According to r²SCAN+rVV10, Pt2SnVSe6 (space group Pm) has a volume of 21.5 Å³/atom.
According to r²SCAN, beta-MnO2 (space group P42/mnm) has a shear modulus of 118 GPa and a Young's modulus of 308 GPa.
At the r²SCAN level, ZnBe5N4 (space group Pmmn) shows a formation energy of -0.81 eV/atom.
According to r²SCAN, MnFe5B3 (space group Amm2) has a formation energy of -0.17 eV/atom.
According to r²SCAN+U, the (100) surface of La4Cr4O11 (space group P2/c) has a surface energy of 1.44 J/m2.
According to PBEsol, Cu6PdAl7Se14 (space group P-4m2) has a shear modulus of 27 GPa and a Young's modulus of 71 GPa.
According to r²SCAN+rVV10, SnNb2O5 (space group Pc) has a magnetic moment of 0.00 μB/atom.
At the r²SCAN level, the (321) surface of Cs4AgI3 (space group Im-3m) shows a surface energy of 0.15 J/m2.
According to r²SCAN, CaMo3P (space group P4/nmm) has a formation energy of -0.38 eV/atom.
At the r²SCAN level, CrAgAl2 (space group P4/mmm) shows a formation energy of -0.08 eV/atom.
According to r²SCAN, LiMn2RhPt2 (space group P4/mmm) has a formation energy of -0.44 eV/atom.
At the r²SCAN+rVV10 level, GeV2Se5 (space group Pm) shows a formation energy of -0.70 eV/atom.
According to r²SCAN, Ni2Pd4Ag (space group I4/mmm) (remark: the magnetic order is undecided) has a magnetic moment of 0.00 μB/atom.
At the r²SCAN level, LiBe2BO4 (space group I-4) shows a bulk modulus of 209 GPa.
At the r²SCAN level, BaSrY2S5 (space group Cmcm) shows a density of 3.91 g/cm³, an energy above competing phases of 39 meV/atom and a cohesive energy of 5.43 eV/atom.
According to r²SCAN+U, Cr4Nb5O18 (space group P42nm) (remark: the magnetic order is undecided) has a largest atomic moment of 2.47 μB, a magnetisation of 0.00 T, a size of the spin polarisation at Fermi level of 0.00 % and a lead of parallel spins over the best other order of -4.3 meV per magnetic atom.
According to r²SCAN, Cu2Ti2O5 (space group Cm) has a formation energy of -2.29 eV/atom.
According to r²SCAN+rVV10, Y2FeS4 (space group Pnma) has a formation energy of -1.82 eV/atom.
According to r²SCAN, MnFe6Ga6 (space group Immm) has a shear modulus of 69 GPa and a Young's modulus of 176 GPa.
At the r²SCAN level, La3YO6 (space group C2/m) (gap: HSE06, wavelength: 420, thickness: 500) shows a calculated Kane energy of the transition across the least direct gap of 0.01 eV.
At the r²SCAN+D4 level, Hf2SeBr2 (space group P63/mmc) shows a volume of 22.6 Å³/atom.
According to r²SCAN, TaOsAs (space group F-43m) has a calculated band gap of 0.00 eV.
According to r²SCAN, V2NiCu (space group P21/m) has a largest atomic moment of 1.09 μB, a magnetisation of 0.03 T and a size of the spin polarisation at Fermi level of 6 %.
In experiments on Al0.5In0.5N (alloy, wurtzite, P63mc), the optical gap is 2.56 eV (film, sputtered on sapphire, degenerate n-type 10^20-10^21 cm-3, Burstein-Moss shifted). At the G0W0 with the Wannier-Mott model (from r²SCAN) level, InAlN2 (space group Pna21) (remark: with the binding by the Wannier-Mott model) shows a calculated optical gap by G0W0 and the Bethe-Salpeter equation of 3.04 eV and an energy of the lowest direct exciton by G0W0 and the Bethe-Salpeter equation of 3.04 eV.